First-principles data

| crystal | case | theory | remark | isotropic ¹¹B hyperfine coupling a [MHz] | axial ¹¹B hyperfine coupling b (A∥ = a + 2b) [MHz] | quadrupole coupling eQVzz/h of ¹¹B [MHz] | net spin on the atom (in its Voronoi cell) [electrons] |
|---|---|---|---|---|---|---|---|
| c-boron nitride | B-on-N antisite (B_N), charge 0, spin 1, about Cs symmetry, nucleus: B with 4 N at 1.56 to 1.57 Å, 3.97 Å from the atom with the most spin, mean of 4 alike | DD-PBE0 on HSE06 geometries | the ground state is unsure | 4.71 | 1.09 | 0.14 | 0.014 |